{"formula": "cubic CaF2(110) with a tetragonal Tb2O2Te(103) overlayer, fit 2", "xc": "r2SCAN+rVV10", "ideal work of separation [J/m^2]": 0.702, "shortest interfacial contact distance [Å]": 2.22, "interface dipole potential [eV]": 1.80}
{"formula": "Pm-3m BaMoO3(100) on Cmcm BaPd(010)", "xc": "r2SCAN+rVV10", "ideal work of separation [J/m^2]": 1.66, "shortest interfacial contact distance [Å]": 2.67, "work function of BaMoO3 minus that of BaPd [eV]": 1.09}
{"formula": "tetragonal WSi2(101) with a tetragonal Sn(110) overlayer", "xc": "r2SCAN+rVV10", "ideal work of separation [J/m^2]": 1.99, "shortest interfacial contact distance [Å]": 2.75, "work function of Sn minus that of WSi2 [eV]": -0.643}
{"formula": "P-3m1 La2O3(0001) on P4/nmm SrTiN2(001)", "xc": "r2SCAN+rVV10", "ideal work of separation [J/m^2]": 0.702, "shortest interfacial contact distance [Å]": 2.47, "interface dipole potential [eV]": 1.22}
{"formula": "cubic Cu(100) with a hexagonal YB2(11-20) overlayer, fit 2", "xc": "r2SCAN+rVV10", "ideal work of separation [J/m^2]": 2.87, "shortest interfacial contact distance [Å]": 2.08, "work function of YB2 minus that of Cu [eV]": -1.55}
{"formula": "cubic Lu2O3(110) with a cubic Cu(110) overlayer", "xc": "r2SCAN+rVV10", "remark": "this method failed a lab check: work of separation", "ideal work of separation [J/m^2]": 1.80}
{"formula": "cubic Cs2SnCl6(110) with a cubic Y2O3(110) overlayer", "xc": "r2SCAN+rVV10", "ideal work of separation [J/m^2]": 0.303, "shortest interfacial contact distance [Å]": 2.77, "interface dipole potential [eV]": -0.659}
{"formula": "monoclinic Ga2O3(100) with a tetragonal MgF2(100) overlayer", "xc": "r2SCAN+rVV10", "ideal work of separation [J/m^2]": 0.734, "shortest interfacial contact distance [Å]": 1.95, "interface dipole potential [eV]": 1.20}